According to PBEsol (partly with r2SCAN force constants) + T-matrix and Boltzmann transport, the point defect O(i) in cubic BN (neutral point defects, number density 1·10²⁰ cm⁻³) (remark: the same calculation in r2SCAN missed its lab check; from a small supercell, whose images affect the defect strongly) has a κ_lat at 300 K with defect-induced IFC changes alone (defect mass set to zero) of 483 W/m-K.

At the r2SCAN + T-matrix and Boltzmann transport level, the point defect C(i) in cubic BP (q = +1, 1 unpaired spin, without phonon-carrier scattering) (remark: this method missed its lab check on dopants that give free carriers; leaves out scattering by the defect's spin or reorientation) shows a lattice thermal conductivity (LTC) with 1 × 10^17 defects/cm^3 at T = 300 K of 471 W/m-K, a κ_lat(300 K) at a defect concentration of 1×10¹⁸ cm⁻³ of 457 W/m-K, a κL at 300 K with 1 × 10¹⁹ defects/cm³ of 372 W/m-K, a phonon thermal conductivity at 300 K and a defect density of 1 × 10²⁰ cm⁻³ of 196 W/m-K and a phonon heat conductivity for 1 × 10²¹ defects per cubic centimeter at 300 K of 74.6 W/m-K.